DFT results

gas-phase reaction SnH3(CF3) → SnH3 + CF3 by ωB97M(2)//PBE0-D3(BJ) -> bond dissociation enthalpy, ΔH_298 281.0 kJ/mol
zincblende GaP, Si at an interstitial site (Si$_{i}$), charge state +2, free-carrier scattering neglected, defect concentration 1 × 10²⁰ cm⁻³ by PBEsol (partly with r²SCAN force constants) + T-matrix and Boltzmann transport (remark: the same calculation in r2SCAN missed its lab check on dopants that give free carriers; the defect's scattering is probably a little low; from a small supercell, whose images affect the defect strongly) -> κ$_{ph}$ at 300 K for a 20 nm phonon-boundary scattering length 5.85 W m-1 K-1, κ$_{ph}$ at 300 K for a 100 nm phonon-boundary scattering length 12.3 W m-1 K-1, κ$_{ph}$ at 300 K for a 1000 nm phonon-boundary scattering length 27.1 W m-1 K-1
ZnTe in No. 216, Cl-on-Te substitution (ClTe) by HSE06 hybrid DFT (remark: this method missed its lab check) -> highest stable defect charge state 1 e, lowest stable charge state -1 e
gas-phase dissociation Si(OMe)3(O2CH) → Si(OMe)3 + O2CH by r²SCAN-D4//ωB97X-D3(BJ) (remark: not checked against measurements) -> BDE at 0 K 5.04 eV
amorphous ternary oxide containing indium and gallium in a mole ratio of 2 to 1, O atom (neighbours Ga at 1.86 Å (which has 3 O), In at 2.10 Å (5 O), In at 2.16 Å (5 O); 3.18 Å from the defect) at an O vacancy holding one H (charge 0; as H on metal; the missing O was bonded to 2 In and 1 Ga; nearest metals In at 1.9 Å, In at 2.0 Å, Ga at 2.7 Å, In at 3.4 Å and In at 3.6 Å) by HSE06 on r²SCAN geometries (remark: not checked against measurements; a learned potential made the glass; it may ionize in a larger cell; this form is never the stable one in HSE06) -> ¹⁷O isotropic hyperfine coupling constant -39.0 MHz, ¹⁷O HFC tensor principal value of least magnitude -25.1 MHz, principal ¹⁷O HFCC (middle in magnitude) -26.1 MHz, principal ¹⁷O hyperfine coupling constant of largest magnitude -65.6 MHz
amorphous InGaZnO4 (cooled at 270 K/ps), Ga atom (neighbours O at 1.81, 1.87, 1.89 and 1.90 Å; nearest metal Ga at 2.97 Å; 2.11 Å from the defect) at an O vacancy (charge +2; the missing O was bonded to 2 In and 1 Ga; nearest metals Ga at 2.1 Å, In at 2.4 Å, In at 2.8 Å, Ga at 3.5 Å and In at 3.8 Å) by HSE06 ΔSCF on r²SCAN geometries (remark: not checked against measurements; a learned potential made the glass; includes a lasting rearrangement of the glass; without the cell's charged background, about 0.2 eV higher per unit of positive charge) -> Ga 2p core-level binding energy shift relative to the Ga average in the defect-free film 0.68 eV
free-standing 1T-HfS$_{2}$ ML with OH in place of one S atom by HSE06 hybrid DFT -> thermodynamically stable charge state with the Fermi level at mid-gap 1 e, most positive thermodynamically stable charge 1 e, most negative stable charge state -1 e
formation of IrCl* and HCl* from IrCl$_{2}$* and H* on the Si-terminated (011) facet of IrSi (unit cell with b < a < c) by harmonic transition-state theory on rev-vdW-DF2 (remark: this method missed its lab check on barriers) -> log10(k$_{f}$/s⁻¹) at 200 °C, per site at unit coverages 1.8, log10(k$_{f}$/s⁻¹) at 300 °C, per site at unit coverages 3.8, log10(k$_{f}$/s⁻¹) at 400 °C, per site at unit coverages 5.3, base-10 logarithm of the per-site reverse rate constant in s⁻¹ at 300 °C and unit coverages 10.0